Calculated properties

Calculations on HfTa₃Mn₄ (P4/mmm) with DFT (r2SCAN) yield a hafnium electric field gradient (V_zz) of -5.76 ×10²¹ V/m², a η of the EFG at Hf of 0.00, a modulus of the hafnium nuclear quadrupole coupling e²Qq/h of 470 MHz and a highest zero-field quadrupole resonance frequency of the Hf nuclei of 101 MHz. Calculations on YRh4In6 (I-42m) with DFT (r2SCAN) yield an yttrium electric field gradient (V_zz) of 7.19 ×10²¹ V/m², a η of the EFG at Y of 0.00, a rhodium electric field gradient (V_zz) of 6.92 ×10²¹ V/m² and a η of the EFG at Rh of 0.14. Calculations on Ca₅Si₂As₆ (Pbam) with DFT (r2SCAN) yield a silicon electric field gradient (V_zz) of -1.94 ×10²¹ V/m² and a η of the EFG at Si of 0.22. Calculations on Cu₂Mg₁₁O₁₃ (C2/m) with DFT (r2SCAN) yield a copper electric field gradient (V_zz) of -16.1 ×10²¹ V/m², a η of the EFG at Cu of 0.27, a modulus of the copper nuclear quadrupole coupling e²Qq/h of 85.4 MHz and a highest zero-field quadrupole resonance frequency of the Cu nuclei of 43.2 MHz. Calculations on La₄SbS₃ (Pmmm) with r2SCAN+rVV10 yield an antimony electric field gradient (V_zz) of -2.26 ×10²¹ V/m², a η of the EFG at Sb of 0.08, a modulus of the antimony nuclear quadrupole coupling e²Qq/h of 29.7 MHz and a highest zero-field quadrupole resonance frequency of the Sb nuclei of 8.89 MHz. Calculations on CsTl2Bi (Pmmn) with r2SCAN+rVV10 yield a bismuth electric field gradient (V_zz) of -19.6 ×10²¹ V/m², a η of the EFG at Bi of 0.47, a modulus of the bismuth nuclear quadrupole coupling e²Qq/h of 200 MHz and a highest zero-field quadrupole resonance frequency of the Bi nuclei of 32.7 MHz. With r2SCAN+rVV10, we obtain for Rb₂Li₂HfSe₄ (C2/m) a rubidium electric field gradient (V_zz) of -3.32 ×10²¹ V/m², a η of the EFG at Rb of 0.23, a modulus of the rubidium nuclear quadrupole coupling e²Qq/h of 10.7 MHz, a highest zero-field quadrupole resonance frequency of the Rb nuclei of 5.41 MHz, a lithium electric field gradient (V_zz) of -0.033 ×10²¹ V/m² and a η of the EFG at Li of 0.60. With DFT (r2SCAN), we obtain for Ag₂Au₆Ge (Cmmm) a silver electric field gradient (V_zz) of 2.13 ×10²¹ V/m², a η of the EFG at Ag of 0.98, a germanium electric field gradient (V_zz) of -4.31 ×10²¹ V/m², a η of the EFG at Ge of 0.80, a modulus of the germanium nuclear quadrupole coupling e²Qq/h of 20.4 MHz and a highest zero-field quadrupole resonance frequency of the Ge nuclei of 3.22 MHz. Calculations on LiBaBO3 (P21/c) with DFT (r2SCAN) yield a lithium electric field gradient (V_zz) of -0.077 ×10²¹ V/m², a η of the EFG at Li of 0.57, a modulus of the lithium nuclear quadrupole coupling e²Qq/h of 0.075 MHz, a highest zero-field quadrupole resonance frequency of the Li nuclei of 0.039 MHz, a barium electric field gradient (V_zz) of 8.97 ×10²¹ V/m² and a η of the EFG at Ba of 0.47. With r2SCAN+U, we obtain for K₂FeNpO₆ (Fm3̄m) an oxygen electric field gradient (V_zz) of 6.11 ×10²¹ V/m², a η of the EFG at O of 0.00, a modulus of the oxygen nuclear quadrupole coupling e²Qq/h of 3.78 MHz and a highest zero-field quadrupole resonance frequency of the O nuclei of 1.13 MHz. With DFT (r2SCAN), we obtain for ThHg3 (P63/mmc) a thorium electric field gradient (V_zz) of 8.86 ×10²¹ V/m², a η of the EFG at Th of 0.00, a modulus of the thorium nuclear quadrupole coupling e²Qq/h of 666 MHz and a highest zero-field quadrupole resonance frequency of the Th nuclei of 200 MHz. With DFT (r2SCAN), we obtain for Sc₅CS₄ (I4/mmm) a carbon electric field gradient (V_zz) of -2.05 ×10²¹ V/m² and a η of the EFG at C of 0.00.